We ran RPBE//rev-vdW-DF2 on Al(CH3CH(CH2)CH3)3 adsorbed on Al-terminated RuAl(100) precovered with 14.9 Al per nm² (supercell area of 1.61 nm²) (remark: the same calculation in rev-vdW-DF2 missed its lab check on clean surfaces; an adsorbed state may be short-lived; the layer is metastable) and found that its adsorption energy ΔE_ads (exothermic negative) is 0.44 eV.
We ran RPBE on NbN [Fm-3m] (sheared along [1-10] on (110), cell otherwise free to relax) (remark: not checked against measurements; in r2SCAN the structure is unstable, or nearly so, even before it's strained; earlier instabilities weren't tested) and found that its engineering shear strain at peak shear stress is 17.5 %.